At the GGA-PBE level, the (11-20) surface of AlBAsSb in R3m (5.8 Å film) shows an E$_{surf}$ of 0.1 J/m².
According to GGA-PBE, MgAg in C2/m has an E$_{form}$ of -0.2 eV atom⁻¹. In experiments on MgAg (B2, Pm-3m), the formation enthalpy is -37.6 kJ/mol.
At the PBE+D3(BJ) level, monoclinic W$_{2}$Ti$_{2}$S$_{5}$Te$_{3}$ in Cm, #8 shows a DOS near E$_{F}$ (about ±0.4 eV) of 0.549 states/eV per atom.
According to PBE+D3, a freestanding sheet of Bi$_{4}$Sb$_{2}$Se$_{6}$Te$_{3}$ has an electron affinity χ of 4.8 eV.
At the r2SCAN meta-GGA level, a neutral La vacancy in LaNi2Si in R-3m (32-atom cell) shows a mean radial shift ⟨Δr⟩ of the defect's first neighbours (negative if inward) of -0.007 Å and a maximum host-atom displacement of 0.217 Å.
According to rVV10, a freestanding sheet of monoclinic NbSnS$_{3}$Se in Cm, #8 (1 monolayer) has a valence band maximum below the vacuum level of 5.8 eV.
According to GGA-PBE, Hg$_{Na}$ in cubic NaLi$_{3}$H$_{4}$ (sodium lithium hydride) in Pm$\bar{3}$m, #221 (site fraction 1/8) has a cell spin magnetic moment of 1 Bohr magnetons and a highest spin magnetic moment among all atomic sites of 0.262 Bohr magnetons.
According to GGA-PBE, Zn$_{Al}$ in cubic AlGa$_{3}$Sb$_{4}$ (aluminum gallium antimonide) in P$\bar{4}$3m, #215 (site fraction 1/4) (remark: doubtful) has an energy of substitution of 0.3 eV.
According to PBE+D3(BJ), a (11$\bar{2}$0) slab of trigonal BeZn$_{3}$S$_{3}$Se in P3m1, #156 (film thickness 7.5 Å) has a valence band maximum below the vacuum level of 5.9 eV.
According to r2SCAN meta-GGA, Zr$_{Hf}$ in rhombohedral HfTi$_{4}$N$_{5}$ (hafnium titanium nitride) in R$\bar{3}$m, #166 (site fraction 1/4) has a unit-cell parameter a of 3.046 Å, a c-axis lattice parameter of 37.13 Å, an average distance from the dopant site to its 6 nearest neighbors of 2.236 Å and a volume change per atom of 0.158 %.
At the GGA-PBEsol level, polar orthorhombic ZrO$_{2}$ (remark: doubtful: it includes the strain energy of another functional's geometry) shows an E$_{form}$ of -3.5 eV atom⁻¹. In the lab, ZrO2 (phase not stated) shows a formation enthalpy of -1097.5 kJ/mol (298 K).
According to EAM (force field), a (110) slab of tetragonal Fe$_{2}$CoNi intermetallic in P4/mmm, #123 (film thickness 6.2 Å) has an E$_{surf}$ of 1.7 J/m².